First-principles data

Crystal; Case; Theory; Remark; Result
the reaction Ir(cod)(Cp)* → Ir(Cp)* + cod* on Ir(111) precovered with 1.2 (Cp) per nm²; 1.61 nm² cell, cod: 1,5-cyclooctadiene; RPBE//rev-vdW-DF2; "a stray imaginary mode, so a lower structure may lie near; DFT didn't follow the whole path; the reactant is unbound in this method, so this means little"; transition-state energy relative to the adsorbed reactant 2.76 eV
the reaction Rh(cyclo[C(CHCH3)CHCHCHCH])(cod)* → Rh(cod)* + cyclo[C(CHCH3)CHCHCHCH]* on Rh(211); cod: 1,5-cyclooctadiene; optB88-vdW//rev-vdW-DF2; "the same calculation in rev-vdW-DF2 missed its lab check; a bond is so stretched that an adsorbate may be little more than its pieces; an adsorbate's ring lies on the surface, and has nearly left its metal"; transition-state energy relative to the adsorbed reactant 0.35 eV
the reaction AlH3(N(CH3)3)* → AlH2(N(CH3)3)* + H* on Al-terminated RuAl(100) precovered with 2.5 Me-amd per nm²; 1.61 nm² cell, Me-amd: N,N'-dimethylacetamidinate; optB88-vdW//rev-vdW-DF2; the same calculation in rev-vdW-DF2 missed its lab check on clean surfaces' barriers; transition-state energy relative to the adsorbed reactant 0.80 eV
the reaction SiH2I2* → SiH2I* + I* on Co/Si-terminated CoSi2(110); -; rev-vdW-DF2; "this method missed its lab check; it probably has a faster way to split"; "transition-state energy relative to the adsorbed reactant 0.26 eV; apparent activation barrier, referenced to the gas-phase reactant -0.72 eV"